Compound, Symmetry, Case, Functional, Remark, Heat of formation [eV/atom], expt.
Ti2PtAgAl2, P-6m2, -, PBEsol, -, -0.56, -
rhombohedral MgS2C2O6F6, No. 148, "2D sheet, 1L nanosheet", rVV10, -, -1.68, -
rhombohedral Ag3Ga2, No. 148, -, r2SCAN+SOC, doubtful: it includes the strain energy of another functional's geometry, 0.07, -
orthorhombic LaBiO2IBr, No. 44, -, SevenNet-l3i5+D3(BJ) (machine-learned potential), -, -2.15, -
trigonal InGaSe2, No. 156, -, r2SCAN+D4, doubtful: it includes the strain energy of another functional's geometry, -0.64, -
tetragonal CaFe2Si2, No. 139, -, r2SCAN, -, -0.35, -
rhombohedral Ba4SiGe, No. 166, -, PET-MAD-S 1.6 (machine-learned potential), -, -0.56, -
TiPtS4, I41md, -, mBEEF, doubtful: it includes the strain energy of another functional's geometry, -0.60, -
monoclinic CaMg11Pd, No. 12, -, PET-OMAD-S (machine-learned potential), -, -0.13, -
orthorhombic Ba2SnGe, No. 38, -, MACE-MPA-0 (machine-learned potential), -, -0.64, -
monoclinic SrCaCo4Ga3B, No. 5, -, MACE-MPA-0 (machine-learned potential), -, -0.23, -
GaAsO4, C2221, -, HSE06, -, -1.58, GaAsO4 (P3121): formation enthalpy -240.6 kcal/mol (298 K)
YCuSnS3, Ama2, -, optB88-vdW, -, -1.26, -
monoclinic Cu3AuIn5Sn3, No. 8, -, HSE06, -, -0.07, -
monoclinic Ba2LaTaO6, No. 12, -, r2SCAN, -, -3.43, -
Cd2Pb3Sn3S8, Pmm2, -, PET-OMat-S (machine-learned potential), -, -0.47, -